When a substitutional F impurity at the O site (site 5 of 12) in triclinic RbHSeO₄ (space group P1) (4.17% F) is calculated with mTASK, the total spin magnetic moment of the cell is 1.003 Bohr magnetons and the maximum atom-resolved spin moment is 0.243 Bohr magnetons.
We ran r2SCAN meta-GGA on tetragonal TiNbGe (space group P4/nmm) and found that its ΔHf is -0.56 eV atom⁻¹.
We ran r2SCAN meta-GGA on tetragonal Hf₂AgCu(1 1 0) (space group P4mm) (14.1 Å film) and found that its electronic DOS in a window of about ±0.2 eV centered on the Fermi energy is 0.624 states/eV per atom.
We ran DFT-LDA on tetragonal Zr₂ZnAl(1 0 0) (space group I4/mmm) (6.4 Å film) and found that its WF is 3.44 eV.